We ran r²SCAN on Na3O4Sb (P2/c, No. 13) and found that its calculated band gap is 3.1 eV. We ran r²SCAN on CsO2RbZn (C2/m, No. 12) and found that its formation energy is -1.4 eV per atom. When Br12CHf6 (R-3, No. 148) is calculated with HSE, the calculated band gap is 0.9 eV. When the (0001) surface of ThNi2 (P6/mmm) (no spin) is calculated with GGA-PBE, the surface energy is 1.5 J/m². We ran r²SCAN on Al6BaSr (Amm2, No. 38) and found that its net magnetic moment is 0.0 μB per atom. We ran HSE on Cl6Cs2LiTb (Fm-3m, No. 225) (remark: 4f levels left out) and found that its calculated least direct gap is 6.37 eV. When the (0001) CHf2Se surface (P63/mmc, No. 194) is calculated with r²SCAN, the surface energy is 1.4 J/m². When In2O3: In2O3 with 1 N and 2 H added, in charge state −1, structure 012824 is calculated with r²SCAN, the energy from the start is -2.14 eV. We ran r²SCAN on the (0001) BeCuLa3S6 surface (P63, No. 173) (remark: may be polar) and found that its surface energy is 0.5 J/m². We ran a learned potential, on slabs that it relaxed and DFT didn't on AlBV (Cmcm, No. 63) (face: (0 1 0)) and found that its mean surface energy of the equilibrium shape, from slabs that a learned potential relaxed and DFT didn't is 2.30 J/m², its share of the equilibrium shape on its main form of face, from slabs that a learned potential relaxed and DFT didn't is 32 %, its flatness of the equilibrium shape, from slabs that a learned potential relaxed and DFT didn't is 1.62, its elongation of the equilibrium shape, from slabs that a learned potential relaxed and DFT didn't is 1.02, its sphericity of the equilibrium shape, from slabs that a learned potential relaxed and DFT didn't is 0.90 and its share of the equilibrium shape on {010}, from slabs that a learned potential relaxed and DFT didn't is 32 %. When the sulfur-bridged silicon dimer functionalized with HO– (left) and –NH2 (right) is calculated with GGA-PBE, the strain and crowding energy is 0.15 eV per dimer. We ran r2SCAN+rVV10 on AlP4Si2Tl (P-42m, No. 111) and found that its net magnetic moment is 0.0 μB per atom.